Computed values

Ti5CuBi3 (space group P63/mcm) / r²SCAN / intermediate principal plasma energy normalized to the largest: 0.68 / planar-surface αs: 47 % / daylight transmittance at a film thickness of 10 nm: 28 % / −Re(ε)/Im(ε) at a wavelength of 633 nm: 0.00 / reflectance (633 nm): 50 % / reflectivity difference ΔR between polarisations at λ = 633 nm: 2 points